{"formula": "Na4Ac3NpS8", "sg": "R-3m", "xc": "r²SCAN+rVV10 shifted to the HSE06 gap", "n_o(589 nm)": 2.42, "index of refraction along c at a wavelength of 589 nm": 2.16}
{"formula": "C14H13PS", "sg": "P21", "xc": "r²SCAN+rVV10 shifted to the HSE06 gap", "index of refraction at 39° to the a-axis for a wavelength of 589 nm": 1.79, "b-axis refractive index at 589 nm": 1.93, "589 nm refractive index for polarization 14° off the c-axis": 1.94}
{"formula": "Rb2SrMnI6", "sg": "R-3, no. 148", "xc": "r²SCAN+U+rVV10 shifted to the HSE06 gap", "n_o(589 nm)": 1.95, "index of refraction along c at a wavelength of 589 nm": 1.94}
{"formula": "MgBeS2", "sg": "I-42d, no. 122", "xc": "r²SCAN shifted to the HSE06 gap", "n_o(589 nm)": 2.16, "index of refraction along c at a wavelength of 589 nm": 2.15}
{"formula": "Ca2NbN3", "sg": "Cmce, no. 64", "xc": "r²SCAN shifted to the HSE06 gap", "index of refraction along a at a wavelength of 589 nm": 2.55, "b-axis refractive index at 589 nm": 2.60, "index of refraction along c at a wavelength of 589 nm": 2.66}
{"formula": "Zn4Ta2O9", "sg": "P-1", "xc": "r²SCAN shifted to the HSE06 gap", "refractive index at 589 nm in a direction 7° from the b axis": 2.05, "589 nm refractive index for polarization 34° off the c-axis": 2.07, "index of refraction at 41° to the a-axis for a wavelength of 589 nm": 2.09}
{"formula": "KLiFeBr5", "sg": "C2/c, no. 15", "xc": "r²SCAN+U+rVV10 shifted to the HSE06 gap", "index of refraction at 20° to the a-axis for a wavelength of 589 nm": 1.97, "b-axis refractive index at 589 nm": 2.02, "589 nm refractive index for polarization 41° off the c-axis": 2.12}
{"formula": "RbBaVS4", "sg": "P21/m", "xc": "r²SCAN+rVV10 shifted to the HSE06 gap", "589 nm refractive index for polarization 33° off the c-axis": 2.40, "index of refraction at 14° to the a-axis for a wavelength of 589 nm": 2.57, "b-axis refractive index at 589 nm": 2.58}
{"formula": "BaVO2(SeO3)F", "sg": "Pbca, no. 61", "xc": "r²SCAN shifted to the HSE06 gap", "index of refraction along a at a wavelength of 589 nm": 1.90, "b-axis refractive index at 589 nm": 2.05, "index of refraction along c at a wavelength of 589 nm": 1.87}
{"formula": "Sr5Ca3Mn3Ti5O24", "sg": "P1, no. 1", "xc": "r²SCAN+U shifted to the HSE06 gap", "refractive index at 589 nm for light polarized almost perpendicular to the bc plane": 2.45, "index of refraction along c at a wavelength of 589 nm": 2.50, "refractive index at 589 nm in a direction 5° from the b axis": 2.51}
{"formula": "K3Na2TcO6", "sg": "C2/m", "xc": "r²SCAN shifted to the HSE06 gap", "b-axis refractive index at 589 nm": 2.31, "589 nm refractive index for polarization 5° off the c-axis": 2.32, "refractive index at 589 nm for light polarized almost perpendicular to the bc plane": 2.33}
{"formula": "Rb3Nb2Br9", "sg": "P63/mmc", "xc": "r²SCAN+rVV10 shifted to the HSE06 gap", "n_o(589 nm)": 1.97, "index of refraction along c at a wavelength of 589 nm": 1.83}
{"formula": "CdHfSiO5", "sg": "C2/c", "xc": "r²SCAN shifted to the HSE06 gap", "index of refraction at 7° to the a-axis for a wavelength of 589 nm": 1.85, "n(589 nm) nearly ⊥ ab": 1.88, "b-axis refractive index at 589 nm": 1.90}
{"formula": "RbCaNpCl6", "sg": "P-31c, no. 163", "xc": "r²SCAN+rVV10 shifted to the HSE06 gap", "n_o(589 nm)": 1.64, "index of refraction along c at a wavelength of 589 nm": 1.61}
{"formula": "Ca2NAt", "sg": "P63/mmc, no. 194", "xc": "r²SCAN shifted to the HSE06 gap with spin–orbit coupling", "n_o(589 nm)": 2.57, "index of refraction along c at a wavelength of 589 nm": 2.68}
{"formula": "Cs2ZrBi2", "sg": "Ibam, no. 72", "xc": "r²SCAN shifted to the HSE06 gap with spin–orbit coupling", "index of refraction along a at a wavelength of 589 nm": 2.72, "b-axis refractive index at 589 nm": 2.66, "index of refraction along c at a wavelength of 589 nm": 3.38}
{"formula": "BaSrVS4", "sg": "P21/m, no. 11", "xc": "r²SCAN+rVV10 shifted to the HSE06 gap", "refractive index at 589 nm in a direction 12° from the b axis": 1.81, "index of refraction at 12° to the a-axis for a wavelength of 589 nm": 2.18, "589 nm refractive index for polarization 14° off the c-axis": 2.42}
{"formula": "K2YBiTe4", "sg": "P2/m", "xc": "r²SCAN shifted to the HSE06 gap with spin–orbit coupling", "n(589 nm) nearly ⊥ ab": 3.21, "b-axis refractive index at 589 nm": 4.09, "index of refraction at 7° to the a-axis for a wavelength of 589 nm": 4.23}
{"formula": "NdTm3S6", "sg": "P21/m, no. 11", "xc": "r²SCAN shifted to the HSE06 gap", "index of refraction at 9° to the a-axis for a wavelength of 589 nm": 2.64, "b-axis refractive index at 589 nm": 2.67, "n(589 nm) nearly ⊥ ab": 2.68}
{"formula": "BaIn4Te7", "sg": "Pmn21", "xc": "r²SCAN+rVV10 shifted to the HSE06 gap", "index of refraction along a at a wavelength of 589 nm": 3.75, "b-axis refractive index at 589 nm": 3.47, "index of refraction along c at a wavelength of 589 nm": 3.24}
{"formula": "Y3UO7", "sg": "Cmcm, no. 63", "xc": "r²SCAN+U shifted to the HSE06 gap", "index of refraction along a at a wavelength of 589 nm": 2.08, "b-axis refractive index at 589 nm": 2.06, "index of refraction along c at a wavelength of 589 nm": 2.00}
{"formula": "tetragonal zirconium oxide sulfide", "xc": "r²SCAN shifted to the HSE06 gap", "n_o(589 nm)": 3.23, "index of refraction along c at a wavelength of 589 nm": 3.13}
{"formula": "SrPb2Br6·5H2O", "sg": "C2/c, no. 15", "xc": "r²SCAN shifted to the HSE06 gap with spin–orbit coupling", "b-axis refractive index at 589 nm": 2.05, "refractive index at 589 nm for light polarized almost perpendicular to the bc plane": 2.07, "589 nm refractive index for polarization 6° off the c-axis": 2.09}
{"formula": "Ba4ZrTi3O12", "sg": "R-3m", "xc": "r²SCAN shifted to the HSE06 gap", "n_o(589 nm)": 2.16, "index of refraction along c at a wavelength of 589 nm": 2.19}